Formula, Case, Method, Remark, Ionization potential [eV]
BiSbTe3, sheet, PBE+D3(BJ), -, 5.16
SnPtSe4, "2D slab, isotropic in-plane strain of -1%", PBEsol, -, 5.36
NaSbBr4, 2D slab, PBEsol, -, 6.69
GeSb2Te4, 2D slab, HSE06, "doubtful: the step to a band edge, which was taken from another method's bands, may not hold here", 5.09
CaBr2, 2D slab, PBE0@PBE, -, 8.89
ordered Bi2S1.5Se1.5, 2D slab, PBE, -, 6.17
TiS2, 2D slab, PBE, -, 5.75
GeBi2Te4, 2D slab, PBE, -, 5.20
HgGeS2, "2D slab, lattice parameters set to HgGeSe2 values", PBEsol, doubtful, 5.93
Bi2BrICl4, "2D slab, isotropic in-plane strain of +0.5%", PBEsol, doubtful, 7.29
AsScS3, sheet, PBE+D3(BJ), -, 6.28
HfSn3S8, "2D slab, isotropic in-plane strain of +1%", PBEsol, -, 6.82
As2Se3, "2D slab, uniaxial Δa/a0 = -2.4%, with a the shortest lattice vector", PBEsol, -, 4.97
Ga6TeSe2S3, "2D slab, uniaxial Δa/a0 = +0.8%, with a the shortest lattice vector", HSE06@PBE, doubtful, 6.50
CdH2O2, sheet, HSE06@PBE, -, 5.88
MoSSe, "sheet, -2% biaxial strain in its plane", PBE0@PBE, doubtful, 5.68
NbWReS6, "2D slab, uniaxial strain of +1% in the sheet plane, transverse to the shortest primitive vector, no Poisson relaxation", HSE06@PBE, -, 5.95
Ga3Se2S, "sheet, -1.5% biaxial strain in its plane", AM05, -, 5.91
MoO3, "2D slab, isotropic in-plane strain of +0.75%", HSE06@PBE, -, 9.63
ordered W0.5Mo0.5S2, "2D slab, lattice parameters set to WMoSe4 values", HSE06@PBE, -, 5.75
SnPtS2Se2, 2D slab, PBE, -, 5.51
SnS2, "2D slab, uniaxial Δa/a0 = +0.8%, with a the shortest lattice vector", PBEsol, -, 6.76
Bi2Al2As3I3, 2D slab, HSE06, doubtful, 5.51
GaTe, "2D slab, +1% in-plane uniaxial strain perpendicular to the shortest lattice vector", HSE06@PBE, -, 5.31
BiSnSbS4, sheet, HSEsol, doubtful, 6.17
InS, "2D slab, isotropic in-plane strain of +0.75%", MS2, -, 6.54
BN, sheet, PBE, -, 5.82
Bi2Se3, sheet, PBE, -, 5.67
ordered WS1.5Se0.5, 2D slab, PBE+SOC, doubtful, 5.48
ordered Sn0.75Ge0.25S2, 2D slab, HSE06, -, 7.19
Zn2PCl, "2D slab, lattice parameters set to Zn2PBr values", PBEsol, doubtful, 4.26
MoSeTe, 2D slab, r²SCAN, doubtful, 5.74